Simulation summary

According to rev-vdW-DF2, the reaction CH3OH* → CH3O* + H* on Rh(111) precovered with 1.9 (MeCp) per nm² (1.57 nm² cell) (remark: this method missed its lab check on clean surfaces' barriers; any barrier to entering the layer is left out) has an energy of the transition state relative to the gas-phase reactant of 0.09 eV.